Calculated properties

With HISS + transition-state theory with a kT/h prefactor, we obtain for a Ga dangling bond (backed by two As and one O) near the interface of Al2O3 on Ga-terminated GaAs(001) (0.8 Å into the GaAs from interface 1, the upper cation-terminated (001) face of GaAs against Al2O3, total charge 0, reaction: Ga• + H2O → Ga-OH + H) (remark: one path at one site in one model; the released atom ends up bonded, not free; an end point may not be fully relaxed; more than one step, with one saddle converged; not checked against measurements) a common logarithm of the forward rate coefficient in s⁻¹, with zero-point correction, at 125 °C of 2.4 and a common logarithm of the forward rate coefficient in s⁻¹, with zero-point correction, at 400 °C of 6.9.
Calculations on a Beᵢ center in cubic diamond (C) (lowest-energy structure on the migration pathway) with DFT (r2SCAN) (remark: this method missed its lab check) yield a relaxation volume in charge state +2 with the Fermi level at the valence band maximum of 6.4 Å3 and a relaxation volume (charge state +2, electron reservoir at the CBM) of 8.0 Å3.
Calculations on interstitial O in amorphous In-Ga-Zn oxide (In:Ga:Zn = 2:3:1) (at a site where it rests at charge 0 as a peroxide ion, with O bonded to Ga at 1.89 Å, In at 2.37 Å, and O bonded to Ga at 1.94 Å, In at 2.20 Å) with DD-PBE0 (remark: a learned potential made the glass; not checked against measurements, and a related check on crystals missed; one site in one model) yield an E_CBM - E(0/2-) of 1.28 eV and an E(0/2-) - E_VBM of 2.26 eV.
Calculations on the gas-phase reaction HfCp2Cl2 + Si(NH2)3 → HfCp2Cl + SiCl(NH2)3 (second reactant: a molecular model of a K centre, which is a threefold Si with an unpaired electron; surface modeled: silicon nitride) with transition-state theory with Eckart tunneling on r2SCAN-D4//ωB97X-D3(BJ) (remark: not checked against measurements; a far lower saddle may exist; another path may be far faster; strong spin-orbit coupling is left out) yield a log10 of the high-pressure-limit rate constant (cm³ molecule⁻¹ s⁻¹) at 100 °C of -16.0, a log10 of the high-pressure-limit rate constant (cm³ molecule⁻¹ s⁻¹) at 200 °C of -16.0, a log10 of the high-pressure-limit rate constant (cm³ molecule⁻¹ s⁻¹) at 300 °C of -15.9 and a log10 of the high-pressure-limit rate constant (cm³ molecule⁻¹ s⁻¹) at 400 °C of -15.9.
Calculations on a free-standing (100) nanofilm (thickness 0.77 nm) of Ir (Fm3̄m, no. 225) (slab of 4 atomic layers, ordered N adlayer (6.7 atoms/nm²) on the top surface, 300 K, transport along [001]) with PBEsol on rescaled r2SCAN geometries (remark: not checked against measurements) yield a ballistic conductance per unit width at E − EF = -0.2 eV of 14.7 G₀/nm, a ballistic conductance per unit width at E − EF = -0.1 eV of 15.0 G₀/nm, a ballistic conductance per unit width at E − EF = +0.1 eV of 13.5 G₀/nm and a ballistic conductance per unit width at E − EF = +0.2 eV of 14.8 G₀/nm.
With scalar-relativistic LDA, we obtain for an isolated pair of neutral Rb and Xe atoms (lowest electronic state found, spin-unrestricted) (remark: unlike r2SCAN's) a net unpaired electron count at an internuclear distance of 0.5 Å of 3 and a net unpaired electron count at an internuclear distance of 1.1 Å of 1.
Calculations on Al-Ti divacancy in Al2Ti (Cmmm) (with the a axis shorter than b) with PBEsol + transition-state theory with r2SCAN vibrations (remark: the same calculation in r2SCAN missed its lab check on diffusion in compounds; a lower path may exist) yield a base-10 logarithm of the c-axis defect diffusivity in cm²/s at 300 °C of -16.7.
With RPBE//rev-vdW-DF2, we obtain for CHCHCHCHCH on the (111) surface of nickel (remark: the same calculation in rev-vdW-DF2 missed its lab check) a formation energy relative to CH₄(g) and H₂(g) of 6.82 eV.
Calculations on the gas-phase reaction WI2 → WI + I with a collision-limit estimate on r2SCAN-D4//PBE0-D3(BJ) (remark: not checked against measurements) yield an upper bound on log10(k∞/s⁻¹) at 200 °C of -18.0, an upper bound on log10(k∞/s⁻¹) at 300 °C of -12.1 and an upper bound on log10(k∞/s⁻¹) at 400 °C of -8.0.
With DFT (r2SCAN), we obtain for a Ta atom (bonded to 4 N at 2.12 to 2.25 Å and 1 O at 2.28 Å; in the electrode's outer plane) in a stack of monoclinic HfO2(001) between TaN(001) electrodes (remark: one small model of the interface; the stack has a lower, rebuilt form) a net atomic charge of Ta from Bader analysis of the ground state of 1.61 e.
With ωB97M-V//ωB97X-D3(BJ), we obtain for the bimolecular gas-phase abstraction step CH₃ + SiHCl₃ → CH₄ + SiCl₃ a 298 K reaction enthalpy of -50.5 kJ mol⁻¹, a reaction Gibbs energy ΔrG at 100 °C and 1 bar of -49.1 kJ mol⁻¹, a reaction Gibbs energy ΔrG at 200 °C and 1 bar of -48.3 kJ mol⁻¹, a reaction Gibbs energy ΔrG at 300 °C and 1 bar of -47.4 kJ mol⁻¹ and a reaction Gibbs energy ΔrG at 400 °C and 1 bar of -46.3 kJ mol⁻¹.
Calculations on the hydrolysis of the Ge-H bond of Ge(SiH₃)₃-H (SiGe cluster model) in water (pure water, 3 explicit water molecules added, direct reaction, no adduct formed) with ωB97M-V/C-PCM//B3LYP-D4 (remark: this method missed its lab check; the change with temperature is unreliable; ωB97M-V's barriers for Ge and SiGe are far above those from measured etch rates) yield a log10 of the reaction rate per bond in 1/s from the Eyring equation for pure water at 80 °C of -20.8 and a log10 of the reaction rate per bond in 1/s from the Eyring equation for pure water at 160 °C of -15.9.